{"formula": "zinc-blende SiGe", "case": "vanadium interstitial, an ordered alloy, charge 0, spin 1/2, about C3v symmetry, nucleus: Si with 4 Ge at 2.40 Å, 8.21 Å from the atom with the most spin, mean of 6 alike", "xc": "r²SCAN on HSE06 geometries", "remark": "the ground state is unsure", "atomic spin population (Voronoi partitioning) [electrons]": -0.003}
{"formula": "non-crystalline In-Zn oxide of metal composition In:Zn = 1:2", "case": "Zn atom (bonded to 4 O at 1.94 to 2.17 Å), pristine, quenched model 3", "xc": "HSE06 on r²SCAN geometries", "remark": "such values missed their lab check; a learned potential made the glass", "C_Q(⁶⁷Zn) [MHz]": 22.8}
{"formula": "Ge(100)-p(2×2) (clean, buckled dimers)", "case": "O atom (bonded to C, and to Ge of the surface) of intact adsorbed acetone, coverage 0.78 × 10¹⁴ cm⁻²", "xc": "HSE06 ΔSCF on r²SCAN+rVV10 geometries", "O 1s binding energy (referenced to the vacuum level of the adsorbate-free surface, calibrated to one measured line) [eV]": 535.02}
{"formula": "InN:Si (P6_3mc, N_Si = 4.5×10²⁰ cm⁻³, substitutional on 1.39% of the In sublattice)", "case": "without spin-orbit coupling, periodic arrangement of neutral dopant atoms, undoped bulk r2SCAN cell dimensions", "xc": "LAK on r²SCAN geometries", "remark": "not checked against measurements", "ΔE on doping of the lowest split VBM level [eV]": -0.290, "spectral weight w of the lowest-lying state split from the VB edge [%]": 9, "energy shift upon doping of the second-lowest component of the split valence band maximum [eV]": 0.005, "spectral weight carried by the second-lowest component of the split valence band maximum [%]": 87}
{"formula": "fourth intermediate in the aqueous cleavage of the Si-N bond of Si(NH2)3-NHSiH3 (a cluster model of silicon nitride) by water (helped by H3PO4)", "case": "3 further explicit waters, etchant at 1 mol/L, associative path; at this point: adduct", "xc": "ωB97M-V/SMD//B3LYP-D4", "bond order (Wiberg) of the Si–N linkage to the departing fragment": 0.43, "bond order (Wiberg) of the new Si–O linkage": 0.69}
{"formula": "amorphous GeSe2", "case": "reaction Se-Se + H2S → Se-SH + H-Se of one molecule with one Se-Se bond, at one 2.36 Å bond picked as typical, with the attacked Se bonded to 1 Ge and 1 Se, and the leaving Se to 1 Se and 1 Ge at an angle of 101° to the bond", "xc": "rev-vdW-DF2 on r²SCAN+rVV10 geometries", "remark": "barely checked against measurements; a learned potential made the glass; other bonds change too; probably about 0.2 eV too low, to judge by coupled cluster on molecules; the highest of 2 saddles; a higher saddle may lie on the way", "ΔE‡ (relative to the separated gas molecule and glass) [eV]": 1.06, "activation energy Ea from the lowest-energy pre-reaction state at the bond [eV]": 1.40}
{"formula": "non-crystalline In-Zn oxide of metal composition In:Zn = 2:1", "case": "O atom (bonded to 3 In; 3.99 Å from the defect) at an O vacancy holding one H (charge -1; as H on metal; the missing O was bonded to 3 In; nearest metals In at 1.8 Å, In at 2.1 Å, In at 2.7 Å, In at 3.5 Å and In at 3.6 Å)", "xc": "DFT (r2SCAN)", "remark": "not checked against measurements; a learned potential made the glass; it may ionize in a larger cell; metals trap two of the electrons, and in HSE06 such forms are almost never as stable as charge +1; without the cell's charged background, about 0.2 eV higher per unit of positive charge; with the core hole its sign may differ", "initial-state O 1s core-level binding energy shift relative to the O average in the defect-free film [eV]": -0.21, "ΔEB(O 1s, initial state) with respect to the same site in the defect-free cell [eV]": -0.04}
{"formula": "diamond (C)", "case": "germanium-carbon pair (Ge_C–C_i), charge -1, Cs symmetry, local vibrational mode: the 2nd highest of 5 found about its light atoms", "xc": "DFT (r2SCAN)", "remark": "the defect has a further local mode, which wasn't calculated", "harmonic vibrational frequency shift on substituting ¹³C for the defect's ¹²C [cm-1]": -33.6}
{"formula": "bilayer of GaSe-type Ga2SSe (Se-Ga-Ga-S from the bottom) on SnS2 sliding from AbC AccA to AbC BaaB stacking", "case": "bottom-up stacking notation, uppercase anions, strained into a commensurate 1×1 cell", "xc": "optB86b-vdW", "remark": "not checked against measurements; sensitive to the choice of valence shells", "interlayer binding energy (in AbC AccA stacking) [meV/Å²]": 19.75, "sliding barrier out of AbC AccA stacking [meV per unit cell]": 19.52, "sliding energy barrier per unit area out of AbC AccA stacking [meV/Å²]": 1.667, "E_barrier for interlayer sliding out of AbC BaaB stacking [meV per unit cell]": 10.97, "maximum interlayer shear stress for sliding out of AbC AccA stacking [MPa]": 359}
{"formula": "HfZrO4", "sg": "Pc", "case": "gallium-nitrogen pair (Ga_Hf–N_O), polar orthorhombic phase, Hf and Zr in alternate (001) planes, charge -1, spin 1/2, on the O site with 2 Hf and 1 Zr at a mean 2.11 Å, about C1 symmetry, nucleus: Zr with 6 O at 2.02 to 2.31 Å and 1 N at 2.25 Å, 2.25 Å from the atom with the most spin", "xc": "r²SCAN on HSE06 geometries", "remark": "this charge is never the stable one", "⁹¹Zr quadrupole coupling constant CQ [MHz]": 23.8, "atomic spin population (Voronoi partitioning) [electrons]": -0.007}
{"formula": "α-cristobalite SiO2(101) with a single-silanol density of 4.9 nm⁻²", "case": "band of the O-H stretch of weakly hydrogen-bonded OH bonded to Si (the lower in wavenumber of 2 such; one mode per cell) at the reacting site after the step O-H* + MoCl5 → O-MoCl4* + HCl, cell area 1.6 nm²", "xc": "r²SCAN+rVV10", "remark": "not checked against measurements; the product may have lower forms", "IR intensity per cell with the field normal to the surface [km/mol]": 160}
{"formula": "MgZnO2", "sg": "Pmc2_1", "case": "hydrogen interstitial (H_i), ordered alloy, chemical potentials referenced to the elemental phases", "xc": "rev-vdW-DF2 with HSE06 band edges", "remark": "a lower state may be missing; not checked against measurements", "formation energy for EF in the middle of the band gap [eV]": -0.07, "thermodynamically stable charge state at EF = E_VBM + Eg/2 [e]": 1}
{"formula": "SnGeSeTe monolayer of the SnS structure type whose top side carries Ge and Te and whose bottom side carries Sn and Se", "case": "relaxed from a polar initial structure", "xc": "DFT (PBEsol)", "remark": "not checked against measurements", "lattice constant along the armchair direction [Å]": 4.242, "lattice constant along the zigzag direction [Å]": 4.207, "height difference h between the uppermost and lowermost atomic planes [Å]": 2.88, "polar displacement of the metal atoms along the armchair direction [Å]": 0.134, "in-plane 2D electric polarization [pC/m]": 160, "electrostatic potential difference (top vacuum minus bottom vacuum) [V]": -0.326}
{"formula": "the gas-phase ligand exchange Al(N(CH3)2)3 + Si2H6 → AlH(N(CH3)2)2 + CH3N(CH3)SiH2SiH3", "xc": "ωB97X-D3(BJ)", "ΔS of reaction at 1 bar and 298 K [J/(mol K)]": 39.1, "ΣZPE(products) − ΣZPE(reactants) [kJ mol⁻¹]": -0.4}
{"formula": "the reaction SiCl4* → SiCl3* + Cl* on Si-terminated Mo3Si(110) precovered with 8.9 C per nm²", "case": "1.35 nm² cell", "xc": "rev-vdW-DF2", "remark": "not checked against measurements; the surface itself rearranges; an adsorbed state may be short-lived; may include a further rebuilding of the surface", "energy of reaction with all species adsorbed separately [eV]": -1.21}
{"formula": "wurtzite AlN", "sg": "P63mc", "case": "Mg on Al's site next to S on N's site, charge +1, spin 1/2, about Cs symmetry", "xc": "DD-PBE0 on HSE06 geometries", "N↑ − N↓ summed over all Al atoms [electrons]": 0.00, "N↑ − N↓ summed over all Mg atoms [electrons]": 0.03, "N↑ − N↓ summed over all N atoms [electrons]": 0.92, "N↑ − N↓ summed over all S atoms [electrons]": 0.05}
{"formula": "the gas-phase dissociative electron attachment e⁻ + Nb(O)H(OiPr)2 → NbO(OiPr)2⁻ + H", "xc": "PBE0-D3(BJ)//ωB97X-D3(BJ)", "remark": "not checked against measurements", "thermochemical threshold at 0 K [eV]": 2.31}
{"formula": "Ru(0001) (clean)", "case": "band of the symmetric Ru-C stretch of CH3 bonded to three Ru (one mode per cell) at the reacting site after the step GaMe3 → GaMe2* + Me*, cell area 1.0 nm²", "xc": "r²SCAN+rVV10", "remark": "such values missed their lab check in r2SCAN+rVV10; the product may have lower forms", "harmonic vibrational frequency [cm-1]": 388, "ω_harm (D in place of H) [cm-1]": 362}
{"formula": "bare, unpassivated (100) TiN", "case": "C atom (in C4H12NSi; bonded to 3 H and C; one of 3 alike) of the adsorbed product of the step SiH2(NHtBu)2 → SiH2(NHtBu)* + NHtBu*, coverage 0.86 × 10¹⁴ cm⁻²", "xc": "r²SCAN+rVV10", "remark": "the program warned about the relaxation's electronic state; the product may have lower forms", "internuclear distance of the carbon-hydrogen bond [Å]": 1.09, "C-C bond distance [Å]": 1.52, "z coordinate relative to the highest non-hydrogen atom of the slab without adsorbate [Å]": 3.6}
{"formula": "Ni3Si", "sg": "Pm-3m", "case": "copper diffusing by the vacancy mechanism, substituting for Ni, as a complex with a vacant Ni site", "xc": "DFT (r2SCAN)", "remark": "this method missed its lab check; an upper bound", "extrinsic diffusion activation energy (fixed vacancy concentration) [eV]": 1.06}
{"formula": "the reaction (CH3)2NNH2* → CH3N(CH2)NH2* + H* on Ir(111) precovered with 3.1 acac per nm²", "case": "1.61 nm² cell, acac: acetylacetonate", "xc": "RPBE//rev-vdW-DF2", "remark": "the layer has a lower arrangement that the search missed; the layer rearranges into a higher form than its reference, and a lower one may exist; the search may have missed a lower arrangement of the layer; the reactant is unbound in this method, so this means little", "activation barrier relative to the adsorbed reactant [eV]": 2.35}
{"formula": "alpha-Al2O3", "sg": "R-3c", "case": "Cr on Al's site, charge -2, spin 5/2, about C3 symmetry, nucleus: O with 3 Al at 1.78 to 1.87 Å, 2.5 Å from the atom with the most spin, mean of 3 alike", "xc": "hybrid DFT (HSE06)", "oxygen-17 hyperfine interaction tensor eigenvalue closest to zero [MHz]": -7.91, "¹⁷O A-tensor eigenvalue of intermediate magnitude [MHz]": -7.99, "¹⁷O A-tensor eigenvalue of largest magnitude [MHz]": -11.3, "core-polarization contribution to the ¹⁷O isotropic hyperfine coupling constant [MHz]": 0.45}
{"formula": "reaction Ti(N(CH3)2)3(Cp)* → Ti(N(CH3)2)3* + (Cp)* on Si-terminated C54-TiSi2(111) precovered with 2.8 (Cp) per nm²", "case": "surface cell area 1.82 nm²", "xc": "optB88-vdW//rev-vdW-DF2", "remark": "the same calculation in rev-vdW-DF2 missed its lab check on clean surfaces' barriers", "activation barrier relative to the adsorbed reactant [eV]": 2.57, "energy of the activated complex relative to the reactant in the gas phase [eV]": 1.62}
{"formula": "amorphous In2O3", "case": "O atom (bonded to 3 In at 2.07 to 2.16 Å), defect-free, quenched sample 7", "xc": "HSE06 on r²SCAN geometries", "remark": "such values missed their lab check; a learned potential made the glass", "¹⁷O quadrupole coupling C_Q (eQV_zz/h) [MHz]": 5.29}